Simulation summary

Nb3AlC2 [P6_3/mmc], neutral missing Al atom (VAl), Al-rich regime by r²SCAN => formation energy 3.1 eV
wurtzite beryllia, pair made of a missing Be atom and Li replacing Be (VBe–LiBe) by HSE06 (remark: Li_Be–v_Be can rearrange into a lower defect) => total spin moment for q = 0 3 μ_B, total spin moment for q = -1 2 μ_B, total spin moment for q = -2 1 μ_B, total spin moment for q = -3 0 μ_B
CeRh3B(111) surface [Pm-3m], outermost layer a half layer of B, subsurface CeRh3 by r²SCAN => outward displacement of the outermost B atoms relative to the slab centre -0.18 Å
ZnVSF5(010) surface [P-1], outermost layer S, subsurface 2 F by r²SCAN => electron work function 5.2 eV
Rb2KNiF6(101) surface [I4/mmm], outermost layer a half layer of K, subsurface Rb, from the bulk band edges by r2SCAN+U => ionization potential 4.8 eV
LiGaSi2O6 [C2/c], antisite Si on the Ga sublattice (SiGa), at the defect's most favorable μ limit by r2SCAN with HSE06 band edges (remark: further charges may be stable; The perfect crystal gains by a distortion that a defect or a carrier set off in another calculation, so it is probably unstable at 0 K, and these numbers are for the undistorted form) => formation energy in the +1 charge state with the Fermi level at the valence band maximum -2.79 eV, formation energy in the 0 charge state with the Fermi level at the valence band maximum 2.59 eV, formation energy in the -1 charge state with the Fermi level at the valence band maximum 9.18 eV
HgGa2Se2(0001) surface [R-3m], outermost layer Hg, subsurface Se, from the bulk band edges by HSE06 => ionization potential 5.7 eV
SrMg4Sn2 [P42/mnm], dilute Cu solute by r²SCAN (remark: it replaces Mg; with a chemical potential of 0.0 eV for the replaced atom) => solution energy relative to the elemental solute 0.66 eV
rutile GeO2 [P42/mnm], interstitial H by HSE06 => total spin moment for q = +1 0 μ_B
Y3CuGeS7 [P63], interstitial H, in the growth that favours it most by r2SCAN with HSE06 band edges => defect formation energy E^f for a mid-gap Fermi level 1.94 eV
beta-dimolybdenum nitride, isolated Co impurity by r²SCAN (remark: it replaces Mo; with a chemical potential of 0.0 eV for the replaced atom) => solution energy relative to the elemental solute 0.70 eV
Ba3Rh2RuO9(10-11) surface [R3m], outermost layer BaO, subsurface Ba, O, 2 O and Ru by r²SCAN => electron work function 2.6 eV
Ni2Mn3O8(110) surface [C2/m], outermost layer O, subsurface O and Ni by r2SCAN+U => outward displacement of the outermost O atoms relative to the slab centre 0.01 Å
cobalt metaborate (CoB2O4) [C2/c] by r2SCAN+U => nearest-neighbour B–O distance 1.44 Å, nearest-neighbour Co–O distance 2.07 Å
Cu2ZnSnTe3Se [Cm], (010) surface, ending in CuTe over CuTe by r2SCAN+rVV10 => electron work function 5.3 eV
Nb6Ni16Si7 [Fm-3m], (110) surface, ending in Nb2Ni8Si3 over 2 Ni by r²SCAN => electron work function 4.6 eV